First-principles data

Task: estimate the RPBE ΔSCF on r2SCAN+rVV10 geometries result for a Cl atom (bonded to Ru of the surface; one of 3 alike) of reacted SnCl4 (split into Cl3Sn (on O and Ru) and Cl (on Ru)) on Ru(0001) with a quarter monolayer of atomic oxygen adsorbed at hcp hollows in a (2×2) arrangement (surface concentration Γ = 0.99 nm⁻²) (remark: not checked against measurements; other products may be lower).
Answer: core-level Cl 2p3/2 binding-energy shift (relative to Cl bonded to Sn in gaseous SnCl4, after adding the adsorbate-free surface's work function) -3.14 eV